Simulation summary

Formula  Symmetry  System  Theory  Remark  Result  experiment
2H-vanadium diselenide  -  two-dimensional crystal, 2 monolayers  HLE17  -  density of states within about 0.2 eV of the Fermi level 0.173 states/eV per atom; spin polarisation near the Fermi level 98.18 %; largest spin moment on one atom 1.771 μB  -
K4Si2AsP3  Cm, monoclinic  -  PBEsol  -  volume 27.1 Å³/atom  -
CaO2  C2/c  (010) surface, 5.3 Å film  r2SCAN  -  surface energy 1.51 J/m2  -
GaPt4Sc5  P4/mmm, tetragonal  -  PBEsol  -  lowest optical phonon at the zone centre (negative if imaginary) 45.93 cm⁻¹  -
cesium arsenide (Cs3As)  P6_3cm, hexagonal  -  PBEsol  -  formation energy -0.31 eV/atom  -
GaIr2Mg2  P4/mbm, tetragonal  neutral Ga vacancy, 40 atoms per supercell, pure elements as reference  r2SCAN  doubtful  formation energy 3.99 eV  -
Al2CrNb3C2  P3m1, trigonal  In at the Al position (15-fold site), 1 of 8 replaced  r2SCAN  -  density of states within about 0.4 eV of the Fermi level 0.466 states/eV per atom  -
PtSr2H6  Cmce, orthorhombic  (110) surface, 7.7 Å slab  HSE06  -  calculated smallest direct gap 3.007 eV  -
InAl4GaP3Sb3  Pm, monoclinic  -  PET-MAD-S 1.6 (machine-learned potential)  -  bulk modulus 61 GPa  -
Ni2CoTe2  Ibam, orthorhombic  (010) surface, 10.4 Å slab  HSE06  doubtful: it includes the strain energy of another functional's geometry  surface energy 0.35 J/m2  -
LaNiAl  P21/c  Ga substituting for Al, 1 in 8  optPBE-vdW  -  substitution energy -0.13 eV  -
ZrAuInTe3  P2_1/m, monoclinic  -  PBEsol  -  shortest distance between two atoms 2.725 Å  -
In2Ga2N3As  P3m1  (11-20) surface, 8.9 Å film  r2SCAN  -  electron affinity 4.66 eV  -
Mg3S2Se  Immm, orthorhombic  (010) surface, 5.3 Å slab  HISS  -  calculated band gap 3.93 eV  -
Sn2SO3  R-3m, rhombohedral  -  HSE06  -  volume 16.5 Å³/atom  -
Sc3GeN  P4/mbm, tetragonal  (100) surface, 9.1 Å slab  HSE06  doubtful: it includes the strain energy of another functional's geometry  surface energy 1.36 J/m2  -
InZnCa  P31m, trigonal  -  OFR2  -  density of states within about 0.4 eV of the Fermi level 0.578 states/eV per atom  -
MoAgLiO4  I-4, tetragonal  (100) surface, 10.1 Å slab  PBEsol  -  electron affinity 4.11 eV  -
Ni2TiZrGe2  R3m, rhombohedral  (11-20) surface, 6.0 Å slab  r2SCAN  -  surface energy 2.30 J/m2  -
ReMo2NbS8  Pmm2, orthorhombic  -  r2SCAN+D3(BJ)  -  density of states within about 0.4 eV of the Fermi level 0.361 states/eV per atom  -
KGaH  C2/m  -  B1WC  doubtful  calculated widest gap near the Fermi level 0.437 eV; calculated gap between filled and empty levels 0.437 eV  -
LaY5Al4  P4/mmm  (110) surface, 7.5 Å film  HSE06  doubtful: the cell's symmetry or starting geometry may have kept it from a lower structure  density of states within about 0.2 eV of the Fermi level 0.934 states/eV per atom  -
Mn3Fe2Ge3  Fmmm  -  rVV10  -  formation energy 0.04 eV/atom  -
YSi2  P6/mmm  As substituting for Si, 1 in 24  HSE06  -  density of states within about 0.4 eV of the Fermi level 0.426 states/eV per atom  -
wadsleyite (magnesium orthosilicate)  Imma, orthorhombic  Bi at the Mg position (site 1 of 3), 1 of 8 replaced  GW (G0W0 from r2SCAN)  doubtful  calculated widest gap near the Fermi level 2.701 eV  undoped Mg2SiO4 (forsterite, Pnma): band gap 8.8 eV (298 K, approximate value)
Pt3TeS5  -  neutral S vacancy (site 5 of 5) in a sheet, cell size N_atoms = 27  r2SCAN+D3(BJ)-ATM+SOC  -  calculated widest gap near the Fermi level 0.460 eV; calculated gap between filled and empty levels 0.460 eV  -
Pb5S3Se2  I4/mmm, tetragonal  (110) surface, 12.0 Å slab  HSE06  -  mean distance to the nearest neighbour 2.746 Å; distance between the film's outermost nuclei 9.112 Å; shortest distance between two atoms 2.680 Å  -
Pb2AlZr5  I4/mcm, tetragonal  (101) surface, 12.3 Å slab  BEEF-vdW  doubtful: it includes the strain energy of another functional's geometry  surface energy 1.57 J/m2  -
BiAcCs2Te4  P2/m, monoclinic  -  PBEsol  -  hole mass (harmonic mean over directions) 0.502 m_e; shear modulus (Hill average) 13.30 GPa; Young's modulus (Hill average) 34.08 GPa; Poisson's ratio (Hill average) 0.281; longitudinal speed of sound in a polycrystal 2.710 km/s; transverse speed of sound in a polycrystal 1.495 km/s  -
CoTeBr  Pmmn, orthorhombic  neutral Br-on-Te antisite defect, cell size N_atoms = 24  BEEF-vdW  -  density of states within about 0.4 eV of the Fermi level 0.726 states/eV per atom; spin polarisation near the Fermi level -12.47 %; net spin moment of the cell 1.409 μB; largest spin moment on one atom 0.530 μB  -
Zn5Pd6Fe  C2/m, monoclinic  -  r2SCAN  -  density of states within about 0.4 eV of the Fermi level 0.346 states/eV per atom; spin polarisation near the Fermi level -32.66 %; largest spin moment on one atom 3.396 μB  -
1T-titanium ditelluride  P-3m1, trigonal  Nb at the Ti position, 1 of 9 replaced  r2SCAN+D3(BJ)  -  substitution energy 1.09 eV  -